SrPbZrTiO6 (Pm, No. 6) | DFT-PBE | max. Γ phonon freq. (computed cell) 716.3 cm⁻¹
Sc4AlGaN6 (Cmmm, No. 65) | DFT-PBEsol | max. Γ phonon freq. (computed cell) 679.3 cm⁻¹ | formation energy referenced to the I4/mmm phases of Sc2GaN3 and Sc2AlN3 1.702 meV/atom
La3GdPt4Bi4 (P-43m, No. 215) | DFT-r2SCAN | max. Γ phonon freq. (computed cell) 148.8 cm⁻¹ | maximum local spin moment 7.048 Bohr magnetons | formation energy referenced to the F-43m phases of GdPtBi and LaPtBi 4.685 meV/atom
YSc2AlN4 (Pmmm) | DFT-PBE | max. Γ phonon freq. (computed cell) 622.8 cm⁻¹
In4PN3 (P-43m, No. 215) | DFT-PBEsol | max. Γ phonon freq. (computed cell) 488.1 cm⁻¹ | formation energy referenced to the F-43m phases of InP and InN 122.9 meV/atom
GaAlAsP (P3m1) | MACE-MPA-0+D3(BJ) (machine-learned potential) | max. Γ phonon freq. (computed cell) 406.5 cm⁻¹
CsKH2F4 (I422, No. 97) | RPBE | max. Γ phonon freq. (computed cell) 1622 cm⁻¹
chalcopyrite magnesium germanium arsenide | DFT (LDA) | max. Γ phonon freq. (computed cell) 298.9 cm⁻¹
LiSbO3 (lithium antimonate) (R-3, No. 148) | DFT-PBE | max. Γ phonon freq. (computed cell) 620.1 cm⁻¹
Pb4Te3Se (Pm-3m) | GFN1-xTB (tight binding) | max. Γ phonon freq. (computed cell) 107.3 cm⁻¹
NaBaPbReO6 (F-43m, No. 216) | MACE-MPA-0 (machine-learned potential) | max. Γ phonon freq. (computed cell) 801.6 cm⁻¹
Li2CO3 (C2/m) | DFT-PBEsol | max. Γ phonon freq. (computed cell) 1469 cm⁻¹